Relaxed structures from a DFT study of interstitial H in amorphous In-Zn oxide (In:Zn = 1:5)

They can include metastable forms and reference structures, such as a clean host or a free molecule. Learned potentials proposed many of the starting structures, and made any amorphous part.

A periodic cell (HIn12O78Zn60, charge +1), relaxed in r2SCAN:
151
Lattice="12.3083 0 0 0 12.3083 0 0 0 12.3083" pbc="T T T"
O 5.744 6.934 0.039
O 0.418 0.182 0.086
O 2.802 5.058 0.062
Zn 9.735 8.329 0.059
Zn 6.136 12.252 0.226
Zn 8.529 10.946 0.258
O 9.406 5.444 0.423
Zn 6.247 2.802 0.586
Zn 9.375 1.887 0.832
O 0.234 6.959 0.813
O 3.312 8.043 1.019
Zn 11.199 11.666 0.988
O 3.05 1.472 1.061
Zn 3.316 10.079 1.077
O 4.915 4 1.286
Zn 3.03 3.41 1.363
O 4.97 10.944 1.365
In 0.582 8.931 1.515
O 7.895 2.84 1.622
Zn 1.428 0.511 1.712
In 2.279 6.269 1.702
Zn 5.081 7.563 1.749
In 11.003 5.957 1.894
O 5.986 1.002 1.987
O 9.757 7.772 1.953
O 10.403 0.791 2.098
Zn 8.567 4.519 2.088
O 8.356 10.649 2.19
O 11.7 10.306 2.382
O 1.829 4.396 2.5
Zn 6.476 10.433 2.49
O 2.495 11.252 2.49
In 4.203 0.256 2.629
O 10.37 4.075 2.745
Zn 5.407 4.863 2.924
O 6.304 8.489 2.914
O 4.13 6.311 3.004
Zn 8.001 7.492 3.044
Zn 9.885 9.518 2.994
Zn 11.308 2.269 3.078
Zn 7.003 2.076 3.21
O 7.419 5.609 3.223
O 1.573 8.24 3.228
Zn 9.099 12.159 3.177
O 0.543 1.018 3.39
O 12.019 5.915 3.742
Zn 12.018 11.535 3.939
Zn 2.278 10.045 4.01
O 5.891 3.409 4.151
O 8.173 1.041 4.346
Zn 1.413 4.625 4.316
Zn 3.225 7.236 4.403
O 5.832 11.08 4.38
O 10.214 11.073 4.384
O 8.866 8.517 4.531
Zn 10.73 4.686 4.614
Zn 0.408 7.454 4.634
O 3.71 0.854 4.692
Zn 5.66 9.081 4.659
O 3.649 9.045 4.925
O 11.072 2.756 5.013
Zn 7.157 4.608 5.025
In 1.66 1.079 5.237
O 1.24 11.251 5.187
O 1.902 6.237 5.369
Zn 7.233 12.065 5.44
Zn 9.415 1.968 5.516
Zn 4.891 2.397 5.468
O 1.582 3.171 5.553
O 11.847 8.723 5.759
Zn 4.616 11.764 5.803
Zn 8.54 7.215 5.853
O 10.099 5.861 5.994
In 9.903 9.794 5.997
O 8.185 3.383 6.138
O 5.938 1.035 6.439
H 3.132 3.637 6.436
O 7.303 5.909 6.473
O 5.813 8.566 6.486
Zn 12.266 2.922 6.591
O 4.088 3.697 6.653
Zn 0.628 10.13 6.687
O 8.114 10.862 6.664
Zn 11.182 7.254 6.923
Zn 3.745 8.766 6.879
O 11.198 11.019 7.238
O 9.273 1.291 7.345
Zn 2.163 5.922 7.265
Zn 5.854 6.809 7.327
O 0.913 1.212 7.364
In 9.031 4.737 7.436
O 9.467 8.136 7.441
Zn 7.379 1.992 7.502
Zn 6.595 9.956 7.541
O 3.842 6.891 7.554
O 4.733 11.011 7.621
O 11.007 3.811 7.803
O 2.197 9.542 7.802
Zn 9.406 11.78 7.87
O 0.386 6.867 7.981
Zn 5.127 0.554 8.324
O 1.661 4.346 8.418
Zn 12.249 12.103 8.489
Zn 1.949 2.318 8.613
Zn 4.583 3.657 8.562
Zn 10.358 2.208 8.655
O 6.532 3.385 8.676
Zn 12.109 5.137 8.656
O 3.84 1.835 8.992
Zn 1.051 8.476 8.998
O 6.902 0.536 9.086
Zn 3.471 10.445 9.124
O 7.282 9.376 9.235
O 6.363 6.806 9.269
O 8.998 5.527 9.381
In 8.746 7.727 9.379
Zn 4.279 6.857 9.457
O 0.316 10.382 9.628
Zn 6.951 5.005 9.663
O 9.461 11.323 9.727
O 11.48 1.068 9.77
Zn 7.496 11.227 9.927
O 4.094 4.98 9.978
O 9 2.637 10.068
O 4.2 8.75 10.169
Zn 7.043 2.157 10.254
Zn 10.841 10.08 10.318
O 1.664 7.149 10.384
In 1.966 4.785 10.515
O 10.665 8.084 10.523
O 3.048 11.707 10.52
O 11.966 5.053 10.607
Zn 9.701 0.754 10.67
O 1.775 2.565 10.688
In 6.194 8.623 10.959
In 3.503 1.345 11.121
In 9.997 4.251 11.059
Zn 12.124 6.952 11.095
Zn 1.253 11.239 11.117
Zn 0.064 1.893 11.389
O 8.123 7.807 11.425
O 5.574 1.557 11.51
O 6.799 4.401 11.511
Zn 2.795 8.259 11.461
O 6.803 10.584 11.667
Zn 4.842 5.137 11.904
O 8.397 0.537 12.079
O 10.867 2.736 12.219
Zn 7.567 6.085 12.184
O 1.683 9.739 12.283
O 10.323 10.249 12.254

A periodic cell (HIn12O78Zn60, charge +1), relaxed in HSE06:
151
Lattice="12.3083 0 0 0 12.3083 0 0 0 12.3083" pbc="T T T"
O 2.795 5.057 0.05
O 5.744 6.949 0.032
O 0.415 0.176 0.087
Zn 9.728 8.331 0.053
Zn 6.119 12.249 0.222
Zn 8.516 10.956 0.267
O 9.413 5.444 0.413
Zn 6.232 2.794 0.601
Zn 9.361 1.877 0.837
O 0.234 6.965 0.83
O 3.3 8.038 1.029
Zn 11.201 11.655 0.989
O 3.047 1.474 1.061
Zn 3.324 10.081 1.088
O 4.909 4.009 1.282
Zn 3.03 3.414 1.355
O 4.973 10.955 1.378
In 0.607 8.924 1.523
O 7.888 2.841 1.63
Zn 1.429 0.508 1.709
In 2.292 6.257 1.683
Zn 5.081 7.561 1.747
In 11 5.973 1.898
O 9.75 7.764 1.948
O 5.968 1.012 1.995
O 10.403 0.789 2.097
Zn 8.576 4.516 2.078
O 8.353 10.655 2.195
O 11.711 10.289 2.37
O 1.836 4.41 2.492
Zn 6.474 10.435 2.511
O 2.508 11.259 2.495
In 4.193 0.269 2.616
O 10.381 4.095 2.729
Zn 5.412 4.859 2.923
O 6.298 8.489 2.921
O 4.126 6.307 2.995
Zn 9.883 9.514 2.988
Zn 11.306 2.267 3.076
Zn 7.995 7.494 3.055
Zn 7.002 2.072 3.217
O 7.425 5.606 3.219
O 1.576 8.261 3.239
Zn 9.115 12.154 3.187
O 0.544 1.013 3.392
O 12.013 5.925 3.733
Zn 12.027 11.524 3.928
Zn 2.287 10.053 4.017
O 5.894 3.414 4.161
O 8.18 1.038 4.348
Zn 1.433 4.629 4.311
Zn 3.214 7.241 4.384
O 5.844 11.076 4.399
O 10.227 11.056 4.379
O 8.877 8.512 4.535
Zn 10.735 4.696 4.604
Zn 0.413 7.454 4.629
O 3.703 0.85 4.681
Zn 5.654 9.086 4.669
O 3.65 9.04 4.931
O 11.06 2.765 5.001
Zn 7.161 4.615 5.03
In 1.663 1.077 5.225
O 1.245 11.259 5.185
O 1.904 6.237 5.364
Zn 7.241 12.067 5.449
Zn 9.405 1.98 5.527
Zn 4.886 2.398 5.466
O 1.58 3.158 5.534
O 11.846 8.72 5.761
Zn 4.625 11.774 5.803
Zn 8.557 7.223 5.872
O 10.108 5.868 5.996
In 9.91 9.793 5.991
O 8.191 3.399 6.155
O 5.938 1.036 6.439
H 3.112 3.613 6.431
O 7.311 5.916 6.473
O 5.816 8.567 6.493
Zn 12.261 2.905 6.572
O 4.061 3.677 6.657
Zn 0.628 10.13 6.678
O 8.127 10.854 6.66
Zn 11.183 7.267 6.932
Zn 3.745 8.76 6.882
O 11.197 11.016 7.231
O 0.914 1.214 7.347
O 9.267 1.293 7.349
Zn 2.162 5.926 7.263
Zn 5.864 6.816 7.331
In 9.048 4.754 7.425
Zn 7.378 2 7.511
O 9.473 8.146 7.453
Zn 6.606 9.95 7.543
O 3.842 6.89 7.555
O 4.733 11.015 7.625
O 11.011 3.814 7.788
O 2.195 9.541 7.807
Zn 9.407 11.779 7.865
O 0.382 6.857 7.986
Zn 5.135 0.552 8.326
O 1.664 4.342 8.429
Zn 12.234 12.106 8.488
Zn 1.948 2.312 8.609
Zn 4.571 3.647 8.566
Zn 10.346 2.227 8.652
O 6.515 3.378 8.682
Zn 12.117 5.123 8.664
O 3.834 1.824 8.996
Zn 1.057 8.468 8.998
O 6.903 0.532 9.096
Zn 3.475 10.447 9.127
O 7.293 9.369 9.238
O 6.356 6.799 9.272
O 8.998 5.534 9.361
In 8.757 7.726 9.382
Zn 4.288 6.854 9.451
O 0.311 10.39 9.633
Zn 6.963 4.998 9.655
O 9.466 11.336 9.726
O 11.474 1.082 9.754
Zn 7.508 11.222 9.943
O 4.085 4.979 9.98
O 8.997 2.66 10.065
O 4.207 8.746 10.182
Zn 7.03 2.155 10.255
Zn 10.837 10.083 10.326
O 1.658 7.151 10.393
In 1.972 4.776 10.511
O 10.665 8.081 10.525
O 3.048 11.713 10.525
O 11.96 5.043 10.612
Zn 9.69 0.772 10.659
O 1.781 2.563 10.694
In 6.202 8.619 10.946
In 3.497 1.342 11.113
In 10.002 4.245 11.069
Zn 12.124 6.939 11.103
Zn 1.258 11.229 11.123
Zn 0.06 1.88 11.381
O 8.123 7.803 11.409
O 5.553 1.557 11.516
O 6.796 4.405 11.508
Zn 2.796 8.258 11.466
O 6.794 10.573 11.669
Zn 4.851 5.139 11.897
O 8.385 0.54 12.07
O 10.848 2.715 12.201
Zn 7.566 6.087 12.167
O 1.691 9.738 12.298
O 10.303 10.252 12.255

A periodic cell (In12O78Zn60), relaxed in r2SCAN:
150
Lattice="12.3083 0 0 0 12.3083 0 0 0 12.3083" pbc="T T T"
O 2.811 5.005 0.04
O 0.42 0.173 0.095
O 5.723 6.925 0.061
Zn 9.718 8.337 0.084
Zn 6.065 12.21 0.242
Zn 8.502 10.972 0.267
O 9.409 5.426 0.425
Zn 6.256 2.783 0.585
Zn 9.381 1.895 0.824
O 0.232 6.927 0.787
O 3.267 8.026 1.036
Zn 11.2 11.657 0.996
O 3.064 1.429 1.071
Zn 3.279 10.068 1.107
Zn 3.025 3.368 1.349
O 4.908 3.957 1.293
O 4.943 10.909 1.386
In 0.569 8.879 1.526
O 7.889 2.814 1.646
In 2.251 6.213 1.648
Zn 1.437 0.492 1.719
Zn 5.046 7.55 1.761
In 11.005 5.938 1.88
O 5.984 0.953 2.007
O 9.74 7.754 1.966
O 10.378 0.774 2.099
Zn 8.545 4.507 2.101
O 8.332 10.64 2.195
O 1.77 4.346 2.441
O 11.693 10.278 2.376
Zn 6.458 10.408 2.502
O 2.491 11.239 2.534
In 4.21 0.224 2.693
O 10.353 4.07 2.743
Zn 5.398 4.838 2.924
O 6.268 8.472 2.937
O 4.09 6.264 2.97
Zn 9.867 9.502 2.993
Zn 11.289 2.253 3.073
Zn 7.97 7.467 3.055
Zn 6.958 2.071 3.231
O 7.386 5.589 3.232
Zn 9.075 12.152 3.184
O 1.529 8.225 3.274
O 0.518 0.989 3.383
O 12.005 5.891 3.75
Zn 12.006 11.506 3.933
Zn 2.243 10.012 4.039
O 5.833 3.38 4.166
Zn 1.351 4.584 4.256
O 8.143 1.026 4.353
Zn 3.169 7.192 4.357
O 5.761 11.094 4.384
O 10.198 11.052 4.375
O 8.832 8.513 4.528
Zn 10.687 4.676 4.615
O 3.682 0.884 4.732
Zn 0.411 7.386 4.706
Zn 5.613 9.085 4.681
O 3.617 8.985 4.925
O 11.028 2.74 5
Zn 7.044 4.564 5.1
In 1.628 1.067 5.237
O 1.212 11.231 5.2
O 1.931 6.132 5.377
Zn 9.384 1.953 5.523
O 1.513 3.149 5.502
Zn 7.168 12.087 5.454
Zn 4.753 2.517 5.589
Zn 8.468 7.214 5.845
O 11.823 8.69 5.773
Zn 4.582 11.81 5.847
O 10.054 5.864 5.982
In 9.86 9.793 5.997
O 8.173 3.375 6.158
O 5.9 1.081 6.452
O 7.288 5.884 6.497
O 5.794 8.537 6.495
Zn 12.241 2.912 6.572
O 4.28 3.939 6.733
Zn 0.593 10.103 6.697
O 8.072 10.879 6.657
Zn 2.796 5.175 6.885
Zn 11.073 7.27 6.938
Zn 3.68 8.618 6.859
O 11.171 11.005 7.236
O 0.907 1.19 7.36
O 9.282 1.289 7.359
Zn 5.841 6.765 7.357
O 9.342 8.167 7.423
Zn 7.378 1.992 7.509
In 9.031 4.733 7.452
O 3.863 6.79 7.534
Zn 6.573 9.93 7.542
O 4.737 11.026 7.639
O 11.014 3.812 7.794
O 2.197 9.511 7.784
Zn 9.377 11.774 7.874
Zn 5.156 0.547 8.347
O 12.271 7.004 8.314
O 1.692 4.29 8.373
Zn 12.249 12.088 8.486
Zn 1.993 2.305 8.565
Zn 4.694 3.636 8.579
Zn 12.212 5.134 8.562
Zn 10.382 2.211 8.66
O 6.632 3.35 8.765
O 3.87 1.832 8.991
Zn 1.083 8.424 8.954
O 6.934 0.512 9.092
Zn 3.475 10.423 9.105
O 7.259 9.37 9.245
O 6.356 6.797 9.308
O 9.004 5.53 9.398
Zn 4.214 6.823 9.444
In 8.741 7.727 9.398
O 0.32 10.398 9.628
Zn 6.972 5.006 9.71
O 9.465 11.297 9.724
O 11.495 1.058 9.776
Zn 7.499 11.2 9.945
O 4.121 4.947 9.995
O 9.061 2.628 10.101
O 4.18 8.73 10.158
Zn 7.116 2.096 10.3
Zn 10.856 10.069 10.334
O 1.72 7.112 10.375
In 1.987 4.752 10.478
O 3.059 11.684 10.517
O 12.018 5.001 10.576
O 10.622 8.095 10.594
Zn 9.741 0.721 10.669
O 1.791 2.534 10.68
Zn 12.113 6.928 10.926
In 6.169 8.591 10.951
In 3.51 1.328 11.112
In 10.055 4.25 11.062
Zn 1.258 11.236 11.118
Zn 0.08 1.892 11.397
O 8.099 7.809 11.449
O 5.581 1.526 11.52
Zn 2.78 8.266 11.468
O 6.804 4.4 11.558
O 6.779 10.575 11.678
Zn 4.846 5.115 11.913
O 8.408 0.556 12.049
Zn 7.567 6.086 12.21
O 10.906 2.745 12.264
O 1.66 9.735 12.301
O 10.292 10.271 12.263
